Simulation summary

* InGaZnO4 in a low-density amorphous state at 5.53 g/cm³, O atom (bonded to 1 In, 1 Ga and 1 Zn; to 1 In, 1 Ga and 2 Zn without the defect; 3.48 Å from the defect) at interstitial H (charge +1; as a hydroxyl; nearest metals Ga at 2.5 Å, In at 2.7 Å, In at 2.7 Å, In at 2.8 Å and Zn at 3.1 Å): HSE06 on r²SCAN geometries (remark: such values missed their lab check; a learned potential made the glass; the sign means little, as η is near 1) C_Q (e²qQ/h) of ¹⁷O 3.76 MHz